First-principles data

When a (100) slab of MnNi4Ge (thickness ≈ 11 Å, indices referred to the ordered cell, Pd substituted for the outermost Ni) is calculated with PBEsol, the density of states within about 0.2 eV of the Fermi level is 0.772 states/eV per atom, the spin polarisation near the Fermi level is 0.21 % and the largest spin moment on one atom is 3.264 μB.
When the Pt5Cu (010) surface (space group Cmmm) (11.6 Å thick layer) is calculated with BEEF-vdW, the density of states within about 0.2 eV of the Fermi level is 1.198 states/eV per atom.